Crystal & Symmetry & System & Functional & Remark & Result \\
\hline
h-BN & P63/mmc & Pb on B's site & DD-RSH-CAM & - & shortest Pb–N bond length, q = +1 1.99 Å; Pb dopant offset from the lattice site at q = +1 1.14 Å; shortest Pb–N bond length, q = 0 2.05 Å; Pb dopant offset from the lattice site at q = 0 0.97 Å; shortest Pb–N bond length, q = -1 2.12 Å; Pb dopant offset from the lattice site at q = -1 0.94 Å \\
wurtzite AlN & - & Pb dopant on an Al site (PbAl) & HSE & - & shortest Pb–N bond length, q = +1 2.10 Å; Pb dopant offset from the lattice site at q = +1 0.01 Å; shortest Pb–N bond length, q = 0 2.20 Å; Pb dopant offset from the lattice site at q = 0 0.05 Å; shortest Pb–N bond length, q = -1 2.26 Å; Pb dopant offset from the lattice site at q = -1 0.15 Å \\
alpha-Si3N4 & - & Pb dopant on a Si site (PbSi), Wyckoff position 6c, coordinated by 4 N at an average distance of 1.74 Å & r²SCAN & this charge state isn't settled & shortest Pb–N bond length, q = +1 2.00 Å; Pb dopant offset from the lattice site at q = +1 0.25 Å \\